Simulation summary

With DFT (r2SCAN), we obtain for AlO$_{6}$Sr$_{2}$V [Fm$\bar{3}$m, no. 225] a V/N of 10.9 Å^3/atom.
With DFT (r2SCAN), we obtain for B$_{16}$Cu$_{16}$S$_{31}$Si [P2, no. 3] a volumetric mass density of 4.06 g/cc, a signed distance to the hull of all other phases (positive above) of 51 meV/atom and an atomisation energy per atom of 4.43 eV/atom.
Calculations on Hf$_{6}$Lu$_{7}$N$_{14}$Sc [R$\bar{3}$, no. 148] with DFT (r2SCAN) yield a volumetric mass density of 12.25 g/cc, a signed distance to the hull of all other phases (positive above) of 5 meV/atom and an atomisation energy per atom of 7.03 eV/atom.
Calculations on the (210) surface of AlNb$_{2}$V [Fm$\bar{3}$m, no. 225] with r2SCAN+rVV10 yield a work function φ of 4.13 eV.
Calculations on Zr2FeAl3 [P63/mmc] with DFT (r2SCAN) yield a signed distance to the hull of all other phases (positive above) of 0 meV/atom.
Calculations on beta-BLi$_{3}$N$_{2}$ with DFT (r2SCAN) yield a bulk modulus B of 65 GPa.
With DFT (r2SCAN), we obtain for BaLi$_{2}$Se$_{4}$Sn [I$\bar{4}$2m, no. 121] a V/N of 27.3 Å^3/atom.
With r2SCAN+rVV10, we obtain for CuLiNiSb$_{2}$Zn [P4/nmm, no. 129] a bulk modulus B of 76 GPa.
With DFT (r2SCAN), we obtain for CuLaSb$_{2}$ [I4/mmm, no. 139] a ΔE for the lowest-energy site swap of two unlike atoms of 3.36 eV.
With r2SCAN+rVV10, we obtain for Ba3SbTe [P3m1] (no spin) a volumetric mass density of 4.09 g/cc, an atomisation energy per atom of 3.73 eV/atom and a Fermi-level density of states of 0.405 per eV per atom.
With r2SCAN+rVV10, we obtain for (NH$_{4}$)$_{2}$C$_{2}$O$_{4}$·H$_{2}$O [Pba2, no. 32] a V/N of 8.0 Å^3/atom.
Calculations on Sc6GeC2Se3 [C2/m] with DFT (r2SCAN) yield a bulk modulus B of 103 GPa.
With DFT (r2SCAN), we obtain for KO$_{10}$Pd$_{2}$Rb$_{3}$Te$_{2}$ [Pmmn, no. 59] a net spin moment of 0.00 μB per atom.
With the study of a defect (r2SCAN, against HSE06's band edges, with one trapped carrier's self-interaction removed), we obtain for interstitial F in Ga$_{10}$O$_{19}$Si$_{2}$ [Cmc2$_{1}$, no. 36] an E$_{f}$(defect) at E$_{F}$ = (E$_{V}$ + E$_{C}$)/2 for the most favorable chemical potentials of 0.55 eV and an E$_{f}$(F_i) at E$_{F}$ = E$_{VBM}$ + E$_{g}$/2 with μ_F at its elemental value of -2.19 eV.
With hybrid DFT (HSE06), we obtain for O$_{7}$SbY$_{3}$ [Cmcm, no. 63] a computed direct band gap of 5.13 eV and a computed SOC-corrected band gap of 4.86 eV.
Calculations on BaPbTe$_{2}$ [R$\bar{3}$m, no. 166] with HSEsol yield a computed direct band gap of 2.16 eV, a volumetric mass density of 6.59 g/cc and a signed distance to the hull of all other phases (positive above) of 35 meV/atom.
Calculations on B$_{3}$GeNa [R$\bar{3}$m, no. 166] with r2SCAN+rVV10 yield a volumetric mass density of 3.47 g/cc, a signed distance to the hull of all other phases (positive above) of 27 meV/atom and an atomisation energy per atom of 4.91 eV/atom.
Calculations on tetragonal CsLaRh₄As₄ [P4/mmm] with DFT (r2SCAN) yield a computed electronic band gap of 0.00 eV.
With G0W0 from r2SCAN (with r2SCAN's spin-orbit coupling added), we obtain for Li$_{4}$O$_{22}$PoTa$_{7}$ [R$\bar{3}$, no. 148] a computed lowest direct energy gap at the G0W0 level including spin–orbit interaction of 2.50 eV and a computed ΔE$_{g}$ (direct minus fundamental, SOC-corrected G0W0) of 0.22 eV.
Calculations on O$_{2}$Sc$_{2}$Te [I4/mmm, no. 139] with hybrid DFT (HSE06) yield a computed direct band gap of 2.48 eV.
In the lab, BN (F-43m) shows a formation enthalpy of -266.8 kJ/mol (cubic (c-BN), 298 K, fluorine combustion calorimetry). With r2SCANh, we obtain for c-BN a ΔE$_{f}$ of -1.35 eV/atom.
With hybrid DFT (HSE06), we obtain for Br$_{2}$HgMg$_{2}$S$_{2}$ [C2/m, no. 12] a computed electronic band gap of 3.19 eV.
With DFT (r2SCAN), we obtain for Na$_{7}$O$_{28}$Ti$_{12}$ [Pm, no. 6] (remark: the magnetic order is undecided) a net spin moment of 0.02 μB per atom.
With r2SCAN+rVV10, we obtain for Ba$_{3}$Bi$_{7}$Pt$_{2}$ [P2/m, no. 10] a V/N of 31.9 Å^3/atom.
Calculations on TiP [R-3m] (no spin) with DFT (r2SCAN) yield a V/N of 15.6 Å^3/atom.
Calculations on LiMg3InO5 [Cmcm] with HSEsol yield a ΔE$_{f}$ of -2.44 eV/atom.
Calculations on the (100) surface of GeW [P2$_{1}$3, no. 198] with DFT (r2SCAN) yield a work function φ of 4.41 eV.
With DFT (r2SCAN), we obtain for CsN$_{12}$Si$_{6}$Ta$_{2}$W [P$\bar{6}$2m, no. 189] a V/N of 12.9 Å^3/atom.
With DFT (r2SCAN), we obtain for Au$_{3}$C$_{8}$Sb$_{3}$Ta$_{16}$ [Imm2, no. 44] a ΔE$_{f}$ of -0.53 eV/atom.
With DFT (r2SCAN), we obtain for Co$_{2}$Ni$_{3}$P$_{3}$ [I4/mmm, no. 139] a rigidity modulus of 79 GPa and an elastic modulus (E) of 209 GPa.
Calculations on Ge$_{2}$Hf$_{3}$N$_{4}$Nb$_{2}$ [P$\bar{6}$m2, no. 187] with DFT (r2SCAN) yield a volumetric mass density of 10.49 g/cc, an atomisation energy per atom of 6.61 eV/atom and a Fermi-level density of states of 0.399 per eV per atom.
Calculations on InO$_{6}$ScTe [P321, no. 150] with hybrid DFT (HSE06) yield a computed electronic band gap of 4.22 eV.